At the r²SCAN level, RbK2GdF6 in C2/m shows a hole effective mass m$_{h}$* at 4° from the (100) normal of 21 m₀.
According to r2SCAN+rVV10 shifted to the HSE06 gap, Br$_{3}$IMg$_{2}$ in #164 has a refractive index perpendicular to the c axis at 589 nm of 1.94 and a n (E ∥ c, λ = 589 nm) of 1.92.